| crystal | symmetry | theory | electron-phonon coupling constant |
|---|---|---|---|
| A15 OsMo$_3$ | Pm$\bar{3}$n | linear response in PBEsol | 1.35 |
| A15 Cr$_3$Ge | - | linear response in PBEsol | 0.41 |
| Ir2ZnB2 | I4/mmm, No. 139 | linear response in PBEsol | 0.11 |